We ran BEEF-vdW on HfNb3V2N6 [P3m1] and found that its formation energy is -1.07 eV/atom. When C1 Hg1 N2 [P2₁/c, monoclinic] is calculated with HSE06, the calculated smallest direct gap is 3.422 eV. When KCd2InSe2S2 [Fmm2] is calculated with PBEsol, the volume is 28.4 Å³/atom. When F6 Pd1 Sr1 [Fm3̄m, cubic] (+2% (001) biaxial strain) is calculated with PBEsol, the energy relative to the unstrained cell is 6.134 meV/atom and the mean in-plane stress, positive in tension is 2.322 GPa.